Calculated properties

Within transition-state theory on ωB97M-V//r²SCAN+rVV10, the reaction O-Ti(OiPr)3* + H2O → O-Ti(OH)(OiPr)2* + iPrOH (co-reactant's ligand exchange; following O-H* + Ti(OiPr)4 → O-Ti(OiPr)3* + iPrOH; the grafted Ti is bonded to one O and one OH of the surface) on amorphous InGaZnO₄ with an areal OH density of 6.9 groups/nm² (A = 1.16 nm² per surface cell) (remark: r2SCAN+rVV10 missed its lab check on barriers; one patch of a glass that a learned potential made; the products lie above the transition state) is found to have a log10 of the rate constant of crossing the barrier in s⁻¹ (from the adsorbed state, 400 °C) of 5.7. Within BEEF-vdW on rescaled rev-vdW-DF2 geometries, F substituting for one Si atom at a depth of 4.5 Å in Si-terminated CoSi₂(111) (off-site relaxation of F) (remark: the same calculation in rev-vdW-DF2 missed its lab check on pure metals; the thin clean slab is slightly more stable with its upper planes slid) is found to have a substitution energy (F taken from gaseous HF minus ½ H2, Si returned to solid Si) of 2.69 eV and a segregation energy (from the like site 6.1 Å deep, negative if this site is favored) of -0.09 eV.